| compound | space group | system | method | remark | result |
|---|---|---|---|---|---|
| Ir (iridium) | Fm-3m, cubic | suspended (110)-oriented film, 1.09 nm in thickness,, 8 atomic layers thick, top surface covered by an ordered oxygen overlayer at 9.5 atoms nm⁻² | PBEsol on rescaled r²SCAN geometries | this method missed its lab check on elements' work functions | work function (mean of the top and bottom faces) 6.00 eV |
| adlayer of TaCp on N-terminated ε-TaN(10-11) | - | 1.12 nm² surface supercell | rev-vdW-DF2 | a forced packing, past saturation | work function (5.4 per nm²) 3.69 eV; mean Bader charge per adsorbate (5.4 per nm²) 0.25 e |
| pseudomorphic Ag on W(110) | - | 1 monolayer | r²SCAN+rVV10 | - | work function 4.55 eV; shortest distance from the first layer to substrate W 2.86 Å; Bader charge per atom of the first layer -0.16 e; magnitude of the top layer's Hirshfeld spin moment per atom 0.00 μB; top layer's d-band centre relative to the Fermi level -4.57 eV |
| Al3Ti (titanium trialuminide) | I4/mmm, tetragonal | suspended (101)-oriented film, 0.44 nm in thickness,, D022 structure, 5 atomic layers, both faces Al-terminated and cut 0.87 Å above the next Al layer | DFT (r2SCAN) | this method missed its lab check on elements' work functions; magnetic here, unlike the bulk, perhaps spuriously | work function 4.02 eV |
| an adlayer of NO on Si-terminated TaSi2(10-12) | - | 1.53 nm² cell | rev-vdW-DF2 | the surface itself rearranges | work function (0.7 per nm²) 4.99 eV; mean Bader charge per adsorbate (0.7 per nm²) -1.74 e; work function (2.6 per nm²) 5.05 eV; mean Bader charge per adsorbate (2.6 per nm²) -1.83 e; work function (3.9 per nm²) 5.26 eV; mean Bader charge per adsorbate (3.9 per nm²) -1.87 e |
| adlayer of Me-amd on Ni/Si-terminated NiSi(010) (axes b < a < c) | - | 1.16 nm² cell, Me-amd: N,N'-dimethylacetamidinate | rev-vdW-DF2 | - | work function (3.5 per nm²) 1.74 eV; mean Bader charge per adsorbate (3.5 per nm²) -0.98 e |
| NiAl | Pm-3m | free-standing 0.74 nm thick (111) film, 9 atomic layers, both faces Al-terminated, with 7.1 F atoms/nm² adsorbed in an ordered layer on the top face | RPBE on rescaled r²SCAN geometries | this method missed its lab check on elements' work functions | work function (mean of the top and bottom faces) 5.64 eV |
| one Y atom on free-standing pristine graphene | - | where it lands, in a periodic sheet of 72 atoms | r²SCAN+rVV10 | - | work function (on the atom's side) 3.20 eV |
| TiSi2 (titanium disilicide) | Fddd, orthorhombic | suspended (001)-oriented film, 1.49 nm in thickness,, 7-atomic-layer slab, axes chosen so that a < b < c | DFT (r2SCAN) | this method missed its lab check on elements' work functions | work function 3.63 eV |
| initially bare Ni(111), after adsorbing 6.4 Cl per nm² | - | 0.62 nm² cell | r²SCAN+rVV10 | this method missed its lab check on level shifts | work function 5.26 eV; change in work function from the unmodified surface 0.32 eV |
| initially bare Al(111), after adsorbing 7.3 N per nm² | - | 0.83 nm² cell | r²SCAN+rVV10 | a rebuilt layer, which a real surface needn't reach; this method missed its lab check on level shifts | work function 4.12 eV; change in work function from the unmodified surface -0.07 eV |
| CHC/Pt(111) | - | 1.29 nm² surface supercell | rev-vdW-DF2 | - | work function (0.8 per nm²) 5.60 eV; mean Bader charge per adsorbate (0.8 per nm²) -0.24 e |
| C6H6 adlayer on the Si-terminated MoSi2(112) surface (tetragonal phase) | - | 1.65 nm² surface supercell | rev-vdW-DF2 | at best metastable in rev-vdW-DF2 | work function (2.4 per nm²) 4.31 eV; mean Bader charge per adsorbate (2.4 per nm²) -1.02 e |
| pseudomorphic Ta on Os(0001) | - | 3 monolayers | r²SCAN+rVV10 | - | work function 5.48 eV; shortest distance from the first layer to substrate Os 2.85 Å; Bader charge per atom of the first layer 0.38 e; magnitude of the top layer's Hirshfeld spin moment per atom 0.00 μB; top layer's d-band centre relative to the Fermi level 1.05 eV |
| Ru (ruthenium) | P63/mmc, hexagonal | freestanding 0.64-nm-diameter nanowire oriented along the [0001] direction, 10-atom repeat unit | DFT (r2SCAN) | this method missed its lab check on elements' work functions; magnetic here, unlike the bulk, perhaps spuriously | work function 4.35 eV |
| single Fe atom on suspended graphene with a hexavacancy (one C6 ring missing) whose 6 rim atoms are each saturated with one H | - | landing site, 72 atoms in the sheet supercell | r²SCAN+rVV10 | - | work function (on the atom's side) 4.12 eV |
| HCOO/Mo(110) | - | 1.12 nm² surface supercell | rev-vdW-DF2 | - | work function (7.1 per nm²) 3.35 eV; mean Bader charge per adsorbate (7.1 per nm²) -0.66 e; work function (8.0 per nm²) 4.12 eV; mean Bader charge per adsorbate (8.0 per nm²) -0.66 e; work function (10.7 per nm²) 5.68 eV; mean Bader charge per adsorbate (10.7 per nm²) -0.70 e |
| SiF adsorbed on Co/Si-terminated CoSi(100) | - | 1.17 nm² surface supercell | rev-vdW-DF2 | lies above a mixture of thinner and denser layers in rev-vdW-DF2 | work function (13.7 per nm²) 6.73 eV; mean Bader charge per adsorbate (13.7 per nm²) 0.14 e |
| CO adsorbed on Al/Co-terminated CoAl(110) | - | 0.91 nm² surface supercell | rev-vdW-DF2 | the program warned about an electronic state | work function (4.4 per nm²) 5.67 eV; mean Bader charge per adsorbate (4.4 per nm²) -0.31 e |
| coherently strained Ir on Au(100) | - | 3 ML | r²SCAN+rVV10 | - | work function 5.51 eV; shortest distance from the first layer to substrate Au 2.84 Å; Bader charge per atom of the first layer -0.01 e; magnitude of the top layer's Hirshfeld spin moment per atom 0.00 μB; top layer's d-band centre relative to the Fermi level -1.75 eV |
| one Li atom on free-standing pristine monolayer 1T-TiS2 | - | where it lands, in a periodic sheet of 48 atoms | r²SCAN+rVV10 | - | work function (on the atom's side) 5.15 eV |
| CH adsorbed on Al/Ir-terminated IrAl(110) | - | 1.02 nm² surface supercell | rev-vdW-DF2 | - | work function (1.0 per nm²) 4.95 eV; mean Bader charge per adsorbate (1.0 per nm²) -0.46 e; work function (3.9 per nm²) 4.68 eV; mean Bader charge per adsorbate (3.9 per nm²) -0.99 e; work function (5.9 per nm²) 4.49 eV; mean Bader charge per adsorbate (5.9 per nm²) -0.92 e |
| adlayer of RhCp on Rh(211) | - | 1.07 nm² surface supercell | rev-vdW-DF2 | - | work function (3.7 per nm²) 3.72 eV; mean Bader charge per adsorbate (3.7 per nm²) -0.03 e |
| pristine Ag(111) surface | - | surface unit cell of 0.86 nm² | rev-vdW-DF2//r²SCAN+rVV10 | - | work function 4.74 eV |
| S/Cu(111) with 1.5 S atoms nm⁻² adsorbed on the originally clean surface | - | surface unit cell of 0.66 nm² | RPBE//r²SCAN+rVV10 | r2SCAN+rVV10 missed its lab check on level shifts | work function 4.95 eV; change in work function from the unmodified surface 0.29 eV |
| layer of CH3C adsorbed on the silicon-terminated (210) face of TiSi (indexed with b < c < a) | - | 0.97 nm² surface supercell | rev-vdW-DF2 | - | work function (1.0 per nm²) 4.30 eV; mean Bader charge per adsorbate (1.0 per nm²) -1.35 e; work function (2.1 per nm²) 4.07 eV; mean Bader charge per adsorbate (2.1 per nm²) -1.36 e; work function (3.1 per nm²) 3.80 eV; mean Bader charge per adsorbate (3.1 per nm²) -1.38 e |
| CHC adsorbed on Si/Ti-terminated Ti5Si3(0001) | - | 1.44 nm² surface supercell | rev-vdW-DF2 | - | work function (4.2 per nm²) 4.27 eV; mean Bader charge per adsorbate (4.2 per nm²) -2.11 e |
| pseudomorphic Al/TiC(100) with a clean substrate surface | - | 3 ML | r²SCAN+rVV10 | - | work function 4.27 eV; shortest distance from the first layer to substrate C 1.98 Å; Bader charge per atom of the first layer 0.54 e; magnitude of the top layer's Hirshfeld spin moment per atom 0.00 μB |
| adsorbed SiH on Si-terminated PtSi(011), with lattice axes ordered b < a < c | - | 1.58 nm² surface supercell | rev-vdW-DF2 | - | work function (7.6 per nm²) 4.60 eV; mean Bader charge per adsorbate (7.6 per nm²) 0.24 e; work function (10.1 per nm²) 4.69 eV; mean Bader charge per adsorbate (10.1 per nm²) 0.19 e; work function (11.4 per nm²) 4.55 eV; mean Bader charge per adsorbate (11.4 per nm²) 0.19 e |
| pseudomorphic Pd on Cu(111) | - | 1 monolayer | r²SCAN+rVV10 | - | work function 5.21 eV; shortest distance from the first layer to substrate Cu 2.63 Å; Bader charge per atom of the first layer -0.13 e; magnitude of the top layer's Hirshfeld spin moment per atom 0.00 μB; top layer's d-band centre relative to the Fermi level -2.62 eV |
| coherently strained Ni on Re(0001) | - | 2 ML | r²SCAN+rVV10 | - | work function 4.30 eV; shortest distance from the first layer to substrate Re 2.56 Å; Bader charge per atom of the first layer -0.06 e; magnitude of the top layer's Hirshfeld spin moment per atom 0.96 μB; top layer's d-band centre relative to the Fermi level -1.76 eV |
| Os | P63/mmc | free-standing 4.97 nm thick (0001) film, 23 atomic layers | DFT (r2SCAN) | this method missed its lab check on elements' work functions | work function 5.35 eV |